Si (space group R-3m) / r2SCAN+SOC / density of states within about 0.2 eV of the Fermi level 0.385 states/eV per atom
ZrCoGe (space group P6_3/mmc, No. 194) / DFT-PBEsol / density of states within about 0.2 eV of the Fermi level 0.880 states/eV per atom
GeSbTe3 (space group R3m, No. 160), +4.5% biaxial strain in the (0001) plane / SCAN / density of states within about 0.2 eV of the Fermi level 0.710 states/eV per atom
FeCo4Pt (space group P6/mmm, No. 191) / mBEEF / density of states within about 0.2 eV of the Fermi level 0.755 states/eV per atom / spin polarisation near the Fermi level -67.13 % / largest spin moment on one atom 2.994 μB
TiAu4 (space group I4/m), +1.5% uniaxial strain along [100] / DFT (LDA) / density of states within about 0.2 eV of the Fermi level 0.676 states/eV per atom
Au3Mg (space group I4/mmm, No. 139), +2% uniaxial strain along [001] / DFT-HSE06 / density of states within about 0.2 eV of the Fermi level 0.249 states/eV per atom / mean Fermi velocity 13.69 10⁵ m/s / energy relative to the unstrained cell 1.116 meV/atom / uniaxial stress, positive in tension 1.093 GPa
Ta2NiPt (space group Pmm2, No. 25), at 2 GPa / HSE03+SOC / density of states within about 0.2 eV of the Fermi level 0.767 states/eV per atom / mean Fermi velocity 3.599 10⁵ m/s
AuCuZn2 (space group Pmmn, No. 59), -1.6% biaxial strain in the (001) plane / r2SCAN+SOC / density of states within about 0.2 eV of the Fermi level 0.284 states/eV per atom
TiIr (space group P4/mmm), +3.6% shear strain between [001] and [100] / r2SCAN+rVV10 / density of states within about 0.2 eV of the Fermi level 0.868 states/eV per atom / mean Fermi velocity 4.532 10⁵ m/s / energy relative to the unstrained cell 4.940 meV/atom / shear stress 2.985 GPa
Al4Ni3Ag (space group P-4m2, No. 115), +1.6% uniaxial strain along [001], other dimensions held / DFT-HSE06 / density of states within about 0.2 eV of the Fermi level 0.226 states/eV per atom
Ag2InSbSe4 (space group I-4m2, No. 119), -0.5% biaxial strain in the (001) plane / DFT-PBEsol / density of states within about 0.2 eV of the Fermi level 0.267 states/eV per atom / energy relative to the unstrained cell 0.586 meV/atom / mean in-plane stress, positive in tension -0.804 GPa
V4Si2CN (space group P-3m1) / MS1 / density of states within about 0.2 eV of the Fermi level 0.634 states/eV per atom